## LiSb₅U₃ [P6₃/mcm]
r2SCAN+rVV10 results
density: 9.76 g/cm³
energy above competing phases: -30 meV/atom
cohesive energy: 4.36 eV/atom
states at Fermi level: 0.81 per eV per atom

## As₂Mn₆Se₃ [R3m]
r2SCAN+rVV10 results
density: 5.25 g/cm³
cohesive energy: 3.82 eV/atom

## RhRuF6 [R-3]
r2SCAN+rVV10 results
computed least direct gap: 0.83 eV

## sulvanite-type Cu₃S₄Ta [P-43m]
r2SCANh results
magnetic moment: 0.0 μB/atom

## AsCeY [I4/mmm]
r2SCAN results
magnetic moment: 0.0 μB/atom

## LiNbCo2H6 [Fm-3m]
r2SCAN results
volume: 7 Å³/atom

## Sc3Mn3Co10Ni2 [Cm]
r2SCAN results
largest atomic moment: 3.86 μB
magnetisation: 1.37 T
size of the spin polarisation at Fermi level: 65 %
lead of parallel spins over the best other order: 54.4 meV per magnetic atom

## Be₃MnTe₄ [I-42m]
HSE06 results
formation energy: -0.5 eV/atom

## Ca2CrMoO6 [P21/c]
r2SCAN+U results
largest altermagnetic splitting: 0.08 eV
mean altermagnetic splitting: 0.018 eV
lead of the best altermagnetic order over the best other: 7.3 meV per magnetic atom

## RbCu2F5 [C2/c]
r2SCAN+rVV10 results
formation energy: -2.2 eV/atom

## Cl₃ORe [P2₁/c]
r2SCAN+rVV10 results
density: 4.63 g/cm³
energy above competing phases: 110 meV/atom
cohesive energy: 3.99 eV/atom

## YSn2 [Cmcm]
r2SCAN results
bulk modulus: 63 GPa

## CCo₂GeLa [Cmcm]
PBEsol+DMFT at 600 K with a fixed double counting, paramagnetic results
paramagnet's gap by DMFT: 0.0 eV
mass enhancement by DMFT: 1.3
electronic heat capacity coefficient γ by DMFT, per formula unit: 8.3 mJ/(mol K²)
largest instantaneous local moment along one axis by DMFT: 1.46 μB
paramagnet's largest lasting local moment along one axis by DMFT: 0.1 μB

## Rb2AgAuBr6 [C2/m]
r2SCAN+rVV10 results
formation energy: -1.0 eV/atom

## Ga₄HgP₄Se [R3m]
r2SCAN results
remark: the crystal is unstable
energy given off on taking up O2: 6.45 eV per molecule

## Fe8N7 [R-3m]
r2SCAN results
largest atomic moment: 3.19 μB
magnetisation: 0.00 T
size of the spin polarisation at Fermi level: 0.0 %
lead of parallel spins over the best other order: -404 meV per magnetic atom